With r²SCAN, we obtain for Zn$_2$GePbAs$_4$ in Fmm2, #42 a lattice constant a of 8.263 Å, a b lattice parameter of 8.263 Å, a lattice parameter c of 11.48 Å, a ρ of 6.020 g cm⁻³, a mean NN distance of 2.486 Å and an average nearest-neighbor distance around Zn (CN = 4) of 2.453 Å. Calculations on the (1 0 0) La$_2$Rh$_2$Au surface in P4/mbm, #127 (11.1 Å slab) with r²SCAN yield a surface formation energy of 1.11 J/m2. Calculations on a Li$_{\mathrm{Pd}}$ center (site 1 of 3) in Ba$_4$Pd$_3$Cu in Pmm2, #25 (1 out of 12) with r²SCAN yield a lattice constant a of 4.500 Å, a b lattice parameter of 4.678 Å, a lattice parameter c of 12.03 Å, a mean dopant-site bond length (CN = 2) of 2.639 Å and a ΔV/V (per-atom volumes) of 1.688 %. Calculations on a v$_{\mathrm{Ba}}^{0}$ center in Ba$_2$Pd$_6$SiP in R$\bar{3}$m, #166 (30-site supercell) with r2SCAN+SOC yield a DOS within ~0.4 eV of E$_F$ of 0.317 states/eV per atom. Calculations on Co substituting for Si in Ti5Si3 in P63/mcm (1 in 12) with HSE (remark: doubtful) yield an energy of substitution of 2.93 eV. Calculations on a v$_{\mathrm{Cd}}^{0}$ center (site 3 of 3) in CuCd$_6$InO$_8$ in P$\bar{4}$2m, #111 (32-site supercell) with BLYP yield a DOS within ~0.4 eV of E$_F$ of 0.239 states/eV per atom, a near-E$_F$ spin polarization of -53.42 %, a total spin magnetic moment of the cell of 2.088 Bohr magnetons and a largest atomic spin magnetic moment of 0.536 Bohr magnetons. With GGA-PBEsol, we obtain for a Mo$_{\mathrm{Nb}}$ center (3-fold site) in NbN in P$\bar{6}$2m, #189 (1 out of 18) an energy of substitution of 1.52 eV. With EAM (force field), we obtain for WPd8 in I4/mmm a bulk modulus B$_0$ of 167 GPa. With r2SCAN+SOC, we obtain for the (1 1 0) Pd$_4$AuCu surface in P4/mmm, #123 (11.7 Å slab) (remark: doubtful: it includes the strain energy of another functional's geometry) a surface formation energy of 1.67 J/m2. With GGA-PBEsol, we obtain for FrRhF$_6$ in R$\bar{3}$, #148 a DOS within ~0.2 eV of E$_F$ of 0.955 states/eV per atom, a near-E$_F$ spin polarization of -100 %, a Voigt–Reuss–Hill shear modulus of 4.60 GPa, an E$_{VRH}$ of 11.78 GPa, an elastic modulus C$_{11}$ of 16.58 GPa and an elastic modulus C$_{12}$ of 4.10 GPa. Calculations on an In$_{\mathrm{Ga}}^{0}$ center (site 3 of 3) in InGa$_3$AlN$_5$ in R3m, #160 (40-atom cell, μ$_i$ = μ$_i$(pure element)) with r2SCAN+D3(BJ) (remark: doubtful: it includes the strain energy of another functional's geometry) yield a formation energy E$_f$ of 1.47 eV. With HSE12s+SOC, we obtain for the (0 0 1) Nb surface in Cccm, #66 (7.2 Å slab) (remark: doubtful: it includes the strain energy of another functional's geometry) a surface formation energy of 2.31 J/m2. In experiments on Nb (Im-3m), the mean surface energy is 2.1 J/m² (high temperature, printed temperature unit doubtful). Calculations on the (1 0 0) Ca$_4$Zn$_3$In surface in I4/mmm, #139 (13.0 Å slab) with GGA-PBEsol yield a work function φ of 3.20 eV. Calculations on the (1 0 0) Mg$_2$IrSi$_2$ surface in P4/mbm, #127 (9.3 Å slab) with r2SCAN+SOC yield a work function φ of 3.96 eV. With GGA-PBEsol, we obtain for the (11$\bar{2}$0) TiTaW surface in P3m1, #156 (4.5 Å slab) a DOS within ~0.2 eV of E$_F$ of 1.516 states/eV per atom. With r²SCAN, we obtain for the (11$\bar{2}$0) Ni$_3$N surface in P6$_3$22, #182 (4.5 Å slab) a surface formation energy of 2.03 J/m2. With TPSS, we obtain for a sheet of In4AlGa3S6Se2 a CBM depth below vacuum of 4.09 eV. Calculations on Zn substituting for Cd in CsAgCdTe2 in I-4m2 (1 in 5) with mBEEF yield a calculated largest spacing between adjacent energy levels near the Fermi level of 1.342 eV and a calculated energy of the lowest unoccupied state relative to the highest occupied state of 1.342 eV. With r²SCAN, we obtain for a v$_{\mathrm{Sr}}^{0}$ center in SrPdAg$_4$ in F$\bar{4}$3m, #216 (24-site supercell) an average outward displacement of the defect's nearest neighbors of 0.018 Å and a largest host-atom relaxation distance of 0.227 Å. Calculations on the (0 0 1) LuSn$_2$ surface in Cmcm, #63 (10.6 Å slab) with GGA-PBEsol yield a DOS within ~0.2 eV of E$_F$ of 0.666 states/eV per atom. With GGA-PBEsol, we obtain for the (0 1 0) Ga$_4$P$_3$Sb surface in Cm, #8 (7.9 Å slab) an ionization potential (IP) of 5.11 eV. With BEEF-vdW, we obtain for Pb$_5$CdS$_6$ in C2/m, #12 a calculated largest spacing between adjacent energy levels near the Fermi level of 1.106 eV and a calculated energy of the lowest unoccupied state relative to the highest occupied state of 1.106 eV. With GGA-PBEsol, we obtain for SrSc2S3O in Cmc21 a ΔE$_f$ of -2.33 eV per atom. Calculations on a N$_{\mathrm{i}}^{0}$ center in TaFe$_4$Zn in F$\bar{4}$3m, #216 (24-site supercell) with r²SCAN yield a largest host-atom relaxation distance of 0.367 Å.